DFT results

SevenNet-l3i5 (machine-learned potential) gives a free-standing 2D crystal of Sn2Pt2Se3S5 a formation energy per atom of -0.35 eV/atom. DFT-LDA predicts that a free-standing 2D crystal of orthorhombic NbWSe4 [Pmn21] (1 layer) has a D(E) averaged from about 0.2 eV below to about 0.2 eV above E_F of 0.475 states/eV per atom. DFT (PBE) predicts that the tetragonal PtCuAl4 (100) surface [I422] (6.1 Å film) has a surface energy γ of 1.31 J/m^2. PET-MAD-S 1.6+D3(BJ) (machine-learned potential) predicts that trigonal InGaSb2 [P3m1] (remark: without LO-TO splitting) has a maximum zone-center phonon frequency (no LO-TO splitting) of 209 cm⁻¹. PET-OMat-S (machine-learned potential) predicts that a neutral Se vacancy (VSe) in cubic Pb4SeS3 [Pm-3m] (32-atom cell, from the pure elements) has a formation enthalpy of 2.01 eV. DFT (PBE) predicts that Se substituting for P (SeP) (site 2 of 2) in trigonal In3P2As [P3m1] (25% Se) has an a-axis length of 4.325 Å, a c-axis lattice parameter of 10.63 Å, a ⟨d_NN⟩ (dopant site, 4-fold coordination) of 2.757 Å and a volumetric strain based on volume per atom of 5.178 %. r2SCAN meta-GGA predicts that the orthorhombic Ni2InSb (100) surface [Pmn21] (7.6 Å film) has a vacuum work function of 4.55 eV. WC gives the orthorhombic MnP (100) surface [Pnma] (5.1 Å film) a net magnetization of 1.06 μB per atom.